{"formula": "unsupported 6-cation-layer ZrO2 (101) slab cleaved from the tetragonal P42/nmc phase", "case": "indexed on a 3.6 × 3.6 × 5.2 Å cell, with 2 H2O taken up on each face, doped with 1 Si for Zr per 45 Å² cell, dopants in the middle layers", "xc": "r2SCAN on r2SCAN+rVV10 geometries", "remark": "not checked against measurements; sensitive to the arrangement of H", "magnitude of the change on doping in the vacuum-level step [eV]": 0.00}